Calculated properties

## Ag4Ga3Cr(SO4)8 (C2/m)
r2SCANh results
calculated band gap Eg: 3.91 eV

## Er2PCl2 (P-3m1)
r2SCAN+D4 results
E_f: -2.28 eV/atom

## V5Ge3B (P6_3/mcm), (10-10) facet
r2SCAN meta-GGA results
work function Φ: 4.69 eV

## CaNiSi3 (Cmmm), (131) facet
r2SCAN meta-GGA results
hydrogen adsorption energy calculated with the r²SCAN functional: -0.621 eV
CO adsorption energy (r2SCAN): -1.85 eV
r2SCAN adsorption energy of H relative to that of CO: 1.23 eV

## chalcopyrite CuBSe2, Be_B
a hydrogen-like model (on r2SCAN's band mass) results
remark: a hydrogen-like estimate
trap depth of the deepest defect level, relative to the nearest band edge: 0.07 eV
acceptor energy level EA measured from the top of the valence band: 0.07 eV

## LiSr12Cu11Sc12Se36 (Imm2)
HSE06 hybrid DFT results
calculated band gap Eg: 1.59 eV

## KErW2O8 (C2/c)
r2SCAN meta-GGA results
density ρ: 7.51 g/cm3
energy relative to the most stable decomposition products: -43 meV/atom

## Pb2Ti3O8 (C2/m), (100) facet
r2SCAN+rVV10 results
valence band maximum below the vacuum level: 5.08 eV

## La8Sc7GaO24 (P-1)
HSE06 hybrid DFT results
E_f: -3.56 eV/atom

## RaNb2O6 (P2_1/c), (012) facet
r2SCAN meta-GGA results
surface energy γ: 0.81 J m⁻²

## HgAs2O6 (P-31m)
the study of doping limits (r2SCAN, against HSE06's band edges) results
n-type doping limit below the CBM: -0.65 eV
p-type pinning level E_pin − E_VBM: 1.10 eV

## Ba8CdSn7O16 (Cm)
r2SCANh results
calculated direct gap Eg^dir: 2.08 eV
calculated SOC-corrected band gap: 1.76 eV
density ρ: 5.91 g/cm3
energy relative to the most stable decomposition products: 139 meV/atom

## MnCo8 (I4/mmm), face: (0 0 1)
r2SCAN meta-GGA results
surface energy weighted by Wulff facet area fractions: 2.44 J m⁻²
relative area of the most exposed facet family in the Wulff construction: 33 %
equilibrium morphology flatness: 1
Wulff shape elongation: 1.012
Wulff crystal sphericity: 0.96
formation energy ΔEf for a 5 nm crystallite: 0.205 eV/atom

## Cd2GeSiP4 (I-4)
r2SCAN+rVV10 results
density ρ: 4.31 g/cm3
energy relative to the most stable decomposition products: 0 meV/atom
cohesive energy: 3.43 eV/atom

## cristobalite-type boron arsenate (I-4), bands: hse06, direction: fastest, kelvin: 300, field: 100, length: 50
ensemble Monte Carlo (on r2SCAN's valleys corrected by HSE06) results
peak drift velocity vp of electrons: 1.64 10⁷ cm/s
field strength at which the electron drift velocity rises to 90% of its maximum: 660 kV/cm
v_drift (electrons, F = 100 kV/cm): 0.82 10⁷ cm/s
mean electron energy ⟨E⟩ (F = 100 kV/cm): 0.057 eV
transient electron drift velocity averaged over the initial 50 nm at 100 kV/cm: 0.78 10⁷ cm/s
Monte Carlo electron mobility along the field: 160 cm²/(V s)

## beta-vanadium(IV) oxide sulfate, (011) facet
r2SCAN+U results
surface energy γ: 0.57 J m⁻²

## Lu2CoRu3 (R-3m)
r2SCAN meta-GGA results
density ρ: 11.98 g/cm3
energy relative to the most stable decomposition products: 16 meV/atom
cohesive energy: 5.72 eV/atom
N(EF): 0.65 per eV per atom

## MgBeSn2P4 (I-4), S_i
r2SCAN, against HSE06's band edges results
donor depth below Ec: 1.76 eV
trap depth of the deepest defect level, relative to the nearest band edge: 0.12 eV

## YIn2Pb (P4/mmm)
r2SCAN meta-GGA results
net spin moment: 0.00 μB per atom

## ordered Hg0.2Cd0.8S (R3m), P_i
r2SCAN+rVV10 results
E_bind (single P interstitial): -2.18 eV
effective volume of one added phosphorus atom: 19.1 Å³
ΔM_tot of the cell on adding one P atom: 1 μ_B

## Ba2NbO(PO4)2F (P2_1), (100) facet
r2SCAN meta-GGA results
valence band maximum below the vacuum level: 6.10 eV

## Mn3(SeO3)4 (P-1)
r2SCAN+U+rVV10 results
volume per atom: 13.9 Å^3/atom

## VS3 (P2_1/m), (001) facet
r2SCAN+rVV10 results
surface energy γ: 0.18 J m⁻²

## K3Au5Pb (Imma), (110) facet
r2SCAN meta-GGA results
work function Φ: 2.88 eV